Relaxed structures from a DFT study of Si on Ga's site at the perfect screw dislocation in GaAs (F-43m)

They can include metastable forms and reference structures, such as a clean host or a free molecule. Learned potentials proposed many of the starting structures, and made any amorphous part.

The defect in the dipole's cell (As288Ga287Si, charge +1), relaxed in r2SCAN:
576
Lattice="21.2493 -19.6576 2.0034 20.655 19.6576 -2.0062 0 0 16.0337" pbc="T T T"
Ga 30.106 10.233 -0.971
Ga 13.838 6.889 -0.677
As 13.842 9.344 -0.747
As 27.778 9.459 -0.749
As 25.462 6.189 -0.56
Ga 16.155 10.178 -0.598
Ga 23.121 10.264 -0.565
As 16.154 12.634 -0.562
Ga 25.43 13.558 -0.591
As 18.509 6.126 -0.504
Ga 20.817 6.968 -0.486
As 20.808 9.423 -0.528
As 23.113 12.719 -0.505
Ga 18.463 13.476 -0.473
Ga 18.538 3.674 -0.36
As 18.44 15.93 -0.325
Ga 20.74 16.785 -0.295
Ga 40.734 0.403 0.025
As 20.661 19.233 -0.029
Ga 5.79 0.481 0.111
Ga 29.964 0.564 0.283
As 25.692 -3.662 0.386
Ga 14.124 -2.955 0.382
As 5.689 2.921 0.384
Ga 35.998 3.613 0.428
Ga 28.004 -2.829 0.468
As 33.688 2.729 0.592
Ga 8.004 3.693 0.62
As 11.855 -3.883 0.693
As 8.009 6.16 0.733
As 30.404 -6.952 0.835
Ga 11.812 -6.298 0.772
Ga 31.288 6.956 0.904
As 10.335 9.399 0.983
As 31.291 9.411 0.983
As 9.461 -6.971 1.12
Ga 10.329 6.936 1.063
Ga 32.712 -6.16 1.194
As 28.946 6.242 1.233
Ga 12.665 10.172 1.21
As 32.704 -3.67 1.279
As 12.727 2.784 1.33
Ga 28.938 3.82 1.3
Ga 26.615 10.279 1.295
As 15.016 6.093 1.374
As 17.323 9.38 1.425
As 24.294 9.457 1.423
As 26.617 12.739 1.365
Ga 14.982 13.447 1.428
Ga 7.041 -2.768 1.528
Ga 15.029 3.634 1.521
As 21.988 6.159 1.527
Ga 17.33 6.924 1.476
Ga 24.296 7.003 1.452
Ga 19.635 10.219 1.476
As 19.624 12.674 1.527
Ga 21.934 13.516 1.524
As 4.739 -3.641 1.586
Ga 35.036 -2.93 1.583
As 26.649 2.924 1.578
As 10.714 -0.57 1.66
As 19.709 2.853 1.682
Ga 22.007 3.705 1.667
As 21.898 15.968 1.682
As 34.893 -0.483 1.908
Ga 12.947 0.368 1.919
Ga 26.596 0.469 1.874
As 17.506 -0.452 2.025
As 24.345 -0.394 1.99
Ga 2.285 0.438 2.004
Ga 19.797 0.406 1.971
Ga 37.225 0.377 2.007
As 6.957 -0.334 2.095
As 20.01 -16.805 2.291
Ga 22.314 -15.953 2.307
As 22.2 -3.689 2.29
Ga 17.571 -2.903 2.276
Ga 24.5 -2.836 2.326
As 22.285 -13.499 2.444
As 19.924 -6.987 2.443
Ga 22.234 -6.143 2.447
As 15.271 -3.752 2.404
As 37.174 2.816 2.387
Ga 4.536 3.729 2.406
Ga 17.63 -12.741 2.491
Ga 24.597 -12.664 2.518
As 17.621 -10.284 2.542
As 24.592 -10.205 2.547
Ga 19.936 -9.443 2.492
Ga 15.281 -6.206 2.539
As 15.312 -13.583 2.589
As 26.907 -6.909 2.605
As 29.255 -3.644 2.601
Ga 10.613 -2.915 2.613
Ga 26.905 -9.367 2.68
As 9.176 3.012 2.722
Ga 32.501 3.614 2.721
Ga 12.967 -9.477 2.759
As 12.97 -7.029 2.773
Ga 29.239 -6.119 2.783
As 32.463 6.082 2.833
Si 30.001 0.606 2.958
Ga 30.111 10.249 3.04
Ga 9.076 0.606 3.067
As 11.523 6.107 3.136
As 33.919 -7.031 3.196
Ga 8.289 -6.101 3.188
Ga 11.524 3.639 3.23
Ga 31.543 -2.938 3.321
As 30.124 2.95 3.272
Ga 13.84 6.918 3.336
Ga 27.776 7.01 3.283
As 13.83 9.381 3.266
As 27.784 9.463 3.273
As 8.315 -3.631 3.362
Ga 16.151 10.19 3.412
Ga 23.119 10.255 3.443
As 16.143 12.648 3.447
Ga 25.426 13.548 3.409
As 18.502 6.114 3.504
As 25.462 6.193 3.452
Ga 20.811 6.961 3.521
As 20.806 9.415 3.479
As 23.112 12.71 3.501
Ga 18.455 13.485 3.538
As 36.222 -3.755 3.568
Ga 3.545 -2.834 3.65
As 16.217 2.811 3.585
Ga 18.526 3.659 3.65
Ga 25.474 3.743 3.571
Ga 38.524 -2.906 3.696
As 23.179 2.892 3.691
As 18.424 15.94 3.688
Ga 20.727 16.792 3.719
As 27.936 -0.309 3.849
As 38.453 -0.454 3.95
As 3.386 -0.395 3.992
As 20.963 -0.423 4
Ga 16.265 0.373 3.968
Ga 23.236 0.445 3.973
Ga 33.894 0.402 4.039
Ga 40.749 0.404 4.003
As 20.634 19.24 3.996
As 13.938 -0.483 4.07
Ga 5.654 0.438 4.075
As 23.482 -16.771 4.287
Ga 18.834 -15.995 4.328
As 18.738 -3.727 4.294
Ga 21.037 -2.872 4.265
As 31.633 -0.556 4.267
Ga 18.761 -6.182 4.441
As 25.705 -3.62 4.393
Ga 14.079 -2.927 4.389
As 5.71 2.906 4.394
As 18.804 -13.54 4.473
As 25.762 -13.474 4.528
Ga 21.118 -12.695 4.457
As 21.109 -10.237 4.498
Ga 23.424 -9.395 4.535
As 16.452 -7.025 4.528
As 23.418 -6.934 4.476
Ga 28.025 -2.79 4.463
Ga 35.994 3.64 4.454
Ga 14.141 -12.774 4.64
Ga 16.455 -9.481 4.564
Ga 25.735 -6.091 4.565
As 33.681 2.799 4.649
Ga 28.076 -12.657 4.699
As 14.141 -10.32 4.711
As 28.076 -10.203 4.706
As 11.745 -3.663 4.679
Ga 7.998 3.831 4.68
Ga 11.76 -6.147 4.773
As 7.988 6.254 4.757
Ga 30.402 -9.428 4.935
As 30.41 -6.97 4.851
Ga 31.282 6.936 4.907
As 10.338 9.413 4.993
As 31.288 9.396 4.983
As 9.451 -6.947 5.136
Ga 10.334 6.953 5.07
Ga 32.757 -6.284 5.187
As 28.966 6.148 5.235
Ga 12.661 10.191 5.248
As 32.794 -3.858 5.262
Ga 26.602 10.289 5.301
As 12.721 2.734 5.369
Ga 28.941 3.685 5.391
As 15.011 6.074 5.378
As 17.322 9.377 5.429
As 24.29 9.452 5.433
As 26.601 12.739 5.376
Ga 14.978 13.451 5.448
Ga 7.061 -2.811 5.501
Ga 15.027 3.609 5.537
As 21.982 6.16 5.535
Ga 17.326 6.918 5.484
Ga 24.29 6.998 5.464
Ga 19.636 10.218 5.483
As 19.629 12.675 5.53
Ga 21.941 13.52 5.528
As 4.747 -3.657 5.585
Ga 35.073 -2.95 5.583
As 26.628 2.93 5.595
Ga 9.042 0.554 5.672
As 19.708 2.852 5.686
Ga 22.006 3.709 5.672
As 21.911 15.975 5.682
As 35.111 -0.5 5.924
Ga 19.779 0.403 5.948
Ga 26.757 0.503 5.886
As 17.5 -0.461 5.971
As 6.833 -0.391 6.025
As 24.455 -0.379 5.979
Ga 37.365 0.377 6.012
Ga 12.852 0.328 6.134
Ga 2.276 0.438 6.051
As 20.009 -16.808 6.296
Ga 22.313 -15.959 6.31
As 22.214 -3.68 6.304
Ga 17.561 -2.908 6.269
Ga 24.515 -2.822 6.346
As 15.263 -3.762 6.384
As 37.195 2.812 6.387
Ga 4.532 3.728 6.388
As 22.288 -13.504 6.45
Ga 17.634 -12.73 6.502
Ga 24.599 -12.664 6.526
Ga 19.94 -9.436 6.503
As 19.93 -6.979 6.455
Ga 15.278 -6.215 6.533
Ga 22.242 -6.137 6.458
As 15.317 -13.564 6.611
As 17.625 -10.275 6.556
As 24.59 -10.208 6.555
As 26.9 -6.928 6.609
As 29.227 -3.654 6.599
Ga 12.961 -9.484 6.731
Ga 26.907 -9.389 6.681
As 12.96 -7.03 6.719
As 9.171 2.868 6.654
Ga 29.219 -6.119 6.782
Ga 10.611 -3.015 6.826
Ga 32.432 3.659 6.798
As 31.626 -0.567 6.913
As 32.461 6.117 6.854
Ga 30.106 10.232 7.044
As 10.697 -0.59 7.085
As 11.507 6.101 7.138
Ga 8.268 -6.108 7.209
Ga 31.56 -2.999 7.156
Ga 11.48 3.638 7.205
As 33.907 -7.008 7.26
Ga 13.837 6.892 7.338
Ga 27.772 7.012 7.254
As 13.84 9.348 7.266
As 27.778 9.459 7.26
As 8.272 -3.651 7.402
As 30.127 2.879 7.361
Ga 16.154 10.181 7.418
Ga 25.43 13.557 7.426
As 18.509 6.126 7.513
As 25.463 6.184 7.457
Ga 20.818 6.968 7.532
As 20.809 9.422 7.489
Ga 23.122 10.263 7.452
As 16.151 12.637 7.453
As 23.114 12.719 7.511
Ga 18.461 13.477 7.543
As 36.208 -3.753 7.601
As 16.242 2.817 7.601
Ga 25.47 3.734 7.614
Ga 38.51 -2.905 7.719
Ga 3.561 -2.827 7.65
As 23.171 2.89 7.696
Ga 18.539 3.674 7.658
As 18.437 15.931 7.69
Ga 20.738 16.785 7.721
Ga 33.794 0.342 7.859
Ga 23.235 0.442 7.939
As 38.437 -0.458 8.015
As 3.486 -0.383 8.004
As 20.94 -0.418 7.988
As 27.79 -0.385 7.976
Ga 16.43 0.381 7.972
Ga 40.724 0.402 8.04
As 20.658 19.234 7.983
As 14.19 -0.505 8.057
Ga 5.79 0.481 8.128
As 23.474 -16.769 8.3
Ga 18.841 -15.988 8.336
As 18.725 -3.719 8.298
Ga 21.025 -2.866 8.267
Ga 29.99 0.568 8.341
Ga 18.754 -6.174 8.448
As 25.699 -3.657 8.407
Ga 14.124 -2.955 8.398
As 5.689 2.921 8.401
Ga 35.986 3.615 8.447
As 18.809 -13.537 8.48
As 25.764 -13.473 8.539
Ga 21.12 -12.696 8.463
As 21.109 -10.242 8.506
Ga 23.421 -9.403 8.545
As 16.442 -7.013 8.537
As 23.411 -6.948 8.486
Ga 28.009 -2.811 8.496
Ga 16.45 -9.469 8.573
Ga 25.724 -6.113 8.574
As 33.676 2.742 8.623
Ga 8.004 3.694 8.636
Ga 14.136 -12.741 8.655
Ga 28.072 -12.634 8.743
As 14.127 -10.281 8.72
As 28.076 -10.183 8.732
As 11.855 -3.884 8.709
Ga 11.812 -6.299 8.788
As 8.009 6.16 8.75
Ga 30.408 -9.414 8.948
As 30.402 -6.946 8.855
Ga 31.286 6.963 8.926
As 10.334 9.4 8.999
As 31.293 9.418 9
As 9.461 -6.971 9.135
Ga 10.329 6.938 9.079
Ga 32.707 -6.139 9.211
As 28.941 6.261 9.242
Ga 12.664 10.175 9.223
As 32.692 -3.648 9.307
As 12.728 2.784 9.347
Ga 28.941 3.844 9.328
Ga 26.617 10.276 9.311
As 15.016 6.094 9.389
As 17.322 9.381 9.441
As 24.296 9.456 9.439
As 26.618 12.737 9.381
Ga 14.979 13.451 9.443
Ga 7.041 -2.769 9.544
Ga 15.03 3.635 9.537
As 21.99 6.158 9.544
Ga 17.33 6.925 9.492
Ga 24.299 7.002 9.47
Ga 19.635 10.22 9.493
As 19.623 12.674 9.542
Ga 21.934 13.516 9.54
As 4.74 -3.641 9.602
Ga 35.028 -2.921 9.599
As 26.658 2.912 9.602
As 10.715 -0.57 9.678
As 19.71 2.852 9.699
Ga 22.009 3.703 9.686
As 21.898 15.968 9.697
As 34.876 -0.478 9.924
Ga 12.949 0.368 9.935
Ga 26.594 0.446 9.917
As 17.509 -0.451 10.04
As 24.336 -0.397 10.001
Ga 2.282 0.437 10.019
Ga 19.802 0.406 9.986
Ga 37.21 0.378 10.023
As 6.958 -0.334 10.111
As 20.007 -16.806 10.308
Ga 22.311 -15.953 10.324
As 22.195 -3.692 10.305
Ga 17.572 -2.902 10.291
Ga 24.493 -2.838 10.343
As 15.272 -3.751 10.42
As 37.169 2.817 10.403
Ga 4.535 3.729 10.423
As 22.284 -13.499 10.461
Ga 17.629 -12.741 10.507
Ga 24.596 -12.664 10.534
Ga 19.935 -9.444 10.509
As 19.922 -6.988 10.459
Ga 22.231 -6.146 10.463
As 15.312 -13.58 10.607
As 17.621 -10.284 10.559
As 24.593 -10.205 10.564
As 26.909 -6.907 10.624
Ga 15.282 -6.204 10.555
As 29.264 -3.628 10.629
Ga 10.613 -2.916 10.629
Ga 26.905 -9.365 10.697
As 9.176 3.011 10.738
Ga 12.968 -9.473 10.776
As 12.971 -7.025 10.79
Ga 29.238 -6.102 10.802
Ga 32.478 3.646 10.762
As 32.478 6.107 10.853
Ga 30.017 0.613 10.958
Ga 9.076 0.606 11.083
Ga 30.112 10.251 11.058
As 33.917 -7.028 11.208
Ga 8.29 -6.101 11.205
Ga 11.524 3.639 11.246
As 11.522 6.107 11.152
As 30.128 3.017 11.279
Ga 27.778 7.014 11.302
As 13.83 9.381 11.28
As 27.784 9.467 11.292
As 8.316 -3.631 11.378
Ga 31.557 -2.909 11.379
Ga 13.84 6.918 11.351
Ga 16.15 10.191 11.427
Ga 25.428 13.546 11.426
As 18.502 6.115 11.52
As 25.465 6.193 11.469
Ga 20.813 6.96 11.537
As 20.806 9.415 11.495
Ga 23.119 10.256 11.459
As 16.143 12.648 11.462
As 23.112 12.71 11.516
As 36.219 -3.751 11.582
As 16.217 2.812 11.601
Ga 25.482 3.741 11.586
Ga 18.454 13.485 11.553
Ga 38.522 -2.903 11.712
Ga 3.545 -2.835 11.666
As 23.184 2.891 11.709
Ga 18.526 3.659 11.666
As 18.425 15.941 11.703
Ga 20.727 16.792 11.735
As 27.9 -0.339 11.893
As 38.453 -0.452 11.961
As 3.385 -0.396 12.007
As 20.963 -0.422 12.018
Ga 16.268 0.373 11.984
Ga 23.237 0.444 11.988
Ga 40.748 0.404 12.016
As 20.635 19.24 12.01
As 13.941 -0.482 12.087
Ga 5.653 0.437 12.091
Ga 33.893 0.375 12.081
As 23.481 -16.772 12.303
Ga 18.829 -15.997 12.344
As 18.738 -3.726 12.311
Ga 21.036 -2.871 12.281
As 25.686 -3.643 12.409
Ga 14.08 -2.926 12.406
As 31.657 -0.561 12.361
As 5.71 2.906 12.411
As 18.802 -13.541 12.49
As 25.761 -13.475 12.545
Ga 21.115 -12.698 12.474
As 21.105 -10.241 12.515
As 16.454 -7.02 12.545
As 23.409 -6.943 12.492
Ga 18.762 -6.179 12.457
Ga 27.984 -2.776 12.462
Ga 35.991 3.639 12.471
Ga 16.46 -9.474 12.58
Ga 23.419 -9.402 12.552
Ga 25.723 -6.104 12.582
Ga 14.149 -12.758 12.658
Ga 28.075 -12.658 12.716
As 14.147 -10.308 12.728
As 28.075 -10.204 12.723
As 11.747 -3.662 12.696
As 33.683 2.79 12.659
Ga 7.998 3.83 12.697
Ga 11.761 -6.146 12.79
As 7.987 6.253 12.774
As 30.41 -6.971 12.868
Ga 31.284 6.943 12.923
Ga 30.401 -9.428 12.952
As 10.338 9.41 13.009
As 31.289 9.401 13.002
Ga 10.333 6.951 13.086
As 9.452 -6.944 13.154
Ga 32.762 -6.301 13.21
As 32.805 -3.883 13.289
As 28.966 6.161 13.264
Ga 12.664 10.18 13.266
Ga 26.604 10.287 13.321
As 12.721 2.734 13.385
Ga 28.951 3.698 13.377
As 15.011 6.075 13.394
As 17.322 9.377 13.444
As 24.29 9.453 13.449
As 26.601 12.739 13.395
Ga 7.061 -2.812 13.518
Ga 17.325 6.918 13.499
Ga 24.291 7 13.478
Ga 19.636 10.218 13.498
As 19.629 12.675 13.545
Ga 14.981 13.445 13.467
Ga 21.941 13.52 13.544
As 4.747 -3.659 13.601
Ga 35.076 -2.957 13.605
As 26.638 2.928 13.609
Ga 15.027 3.609 13.553
As 21.983 6.16 13.551
Ga 9.041 0.553 13.689
As 19.708 2.853 13.704
Ga 22.007 3.708 13.687
As 21.911 15.975 13.698
As 35.144 -0.506 13.947
Ga 26.74 0.493 13.871
As 17.501 -0.46 13.99
As 6.832 -0.391 14.041
As 24.443 -0.381 14.008
Ga 19.781 0.404 13.966
Ga 37.387 0.379 14.034
Ga 2.277 0.438 14.066
Ga 12.852 0.328 14.15
As 20.009 -16.808 14.311
Ga 22.312 -15.96 14.326
As 22.207 -3.682 14.321
Ga 17.562 -2.907 14.287
As 15.264 -3.76 14.401
Ga 24.508 -2.825 14.357
As 37.201 2.813 14.401
Ga 4.532 3.727 14.405
As 22.287 -13.505 14.467
Ga 17.634 -12.731 14.519
Ga 24.598 -12.666 14.543
Ga 19.939 -9.437 14.52
As 19.928 -6.981 14.473
Ga 22.239 -6.139 14.474
As 15.319 -13.564 14.627
As 17.625 -10.275 14.573
As 24.588 -10.211 14.571
As 26.898 -6.933 14.624
Ga 15.279 -6.213 14.55
As 29.219 -3.659 14.602
Ga 12.963 -9.481 14.749
Ga 26.906 -9.392 14.698
As 12.961 -7.027 14.737
As 9.171 2.867 14.67
Ga 29.216 -6.12 14.796
Ga 10.611 -3.015 14.843
Ga 32.45 3.648 14.796
As 32.461 6.109 14.867
As 31.665 -0.605 14.959
As 10.697 -0.59 15.101
Ga 8.268 -6.107 15.227
Ga 31.557 -3.036 15.175
Ga 11.479 3.638 15.222
As 11.507 6.1 15.155
As 33.914 -7.023 15.279
Ga 27.773 7.012 15.277
As 8.272 -3.651 15.42
As 30.134 2.876 15.374
As 36.215 -3.758 15.62
As 16.241 2.818 15.618
Ga 25.469 3.74 15.613
Ga 38.516 -2.907 15.736
Ga 3.561 -2.827 15.667
As 23.172 2.891 15.713
Ga 33.826 0.325 15.876
As 38.451 -0.46 16.036
As 3.485 -0.383 16.02
As 20.939 -0.418 16.011
As 27.777 -0.402 15.987
Ga 16.429 0.382 15.989
Ga 23.231 0.442 15.96
As 14.189 -0.505 16.075
As 23.474 -16.769 16.316
As 18.724 -3.719 16.317
Ga 21.025 -2.867 16.285
Ga 18.845 -15.986 16.352
As 18.811 -13.536 16.497
Ga 21.121 -12.696 16.48
As 21.108 -10.242 16.523
As 23.409 -6.949 16.502
Ga 18.754 -6.175 16.465
As 25.764 -13.474 16.556
Ga 16.449 -9.47 16.59
Ga 23.421 -9.405 16.561
As 16.442 -7.014 16.555
Ga 25.723 -6.118 16.588
Ga 14.136 -12.744 16.669
As 14.126 -10.283 16.737
As 28.075 -10.185 16.748
Ga 28.071 -12.635 16.76
Ga 30.409 -9.419 16.963
